DFT results

compound; space group; case; method; remark; surface energy per unit area [J m⁻²]
LiZnN; F-43m; (110) surface, 8.7 Å film; PET-MAD-S 1.6 (machine-learned potential); -; 1.16
(11-20)-oriented ScAlN2 surface; R-3m; 6.1 Å film; GGA-PBEsol; -; 2.66
(110)-oriented V2W3 surface; C2/m; 12.3 Å film; PET-OMat-S (machine-learned potential); -; 3.17
PdSe2; Pa-3; (001) surface, 6.3 Å film; RPBE; doubtful: it includes the strain energy of another functional's geometry; -0.03
(110)-oriented YPtCd surface; I4mm; 5.2 Å film; GGA-PBEsol; -; 0.98
ZrCS; C2/m; (010) surface, 3.6 Å film; GGA-PBE; -; 0.06
(11-20)-oriented NiAs-type CrSb surface; -; 4.0 Å film; PET-OMat-S (machine-learned potential); -; 0.73
(11-20)-oriented Ga5As2Sb3 surface; R3m; 6.4 Å film; PET-OMAD-S (machine-learned potential); -; 0.53
W2MoSi6; Fmmm; (100) surface, 9.1 Å film; PET-OMat-S (machine-learned potential); -; 2.03
(11-20)-oriented YInTeSe surface; R3m; 6.3 Å film; AM05; doubtful: it includes the strain energy of another functional's geometry; 0.57
corundum-type V2O3; R-3c; (0001) surface, 9.6 Å film; PET-OMat-S (machine-learned potential); -; 1.33
(010)-oriented CsK4 surface; C2/m; 7.4 Å film; PET-MAD-S 1.6 (machine-learned potential); -; 0.10